Simulation summary

At the r2SCAN+rVV10 level, KTl₂TcI₈ (P2/m, monoclinic) shows a DOS(EF) (with SOC) of 0.59 per eV per atom.
According to r2SCAN meta-GGA, MgAu5Ga (P4/mmm) has a DOS(EF) (with SOC) of 0.31 per eV per atom.
At the r2SCAN+rVV10 level, TiSnTe₂ (R3̄m, rhombohedral) shows a DOS(EF) (with SOC) of 0.60 per eV per atom.
At the r2SCAN meta-GGA level, Hf₂TiNi₂Pt₂As₄ (Pm, monoclinic) shows a DOS(EF) (with SOC) of 0.25 per eV per atom.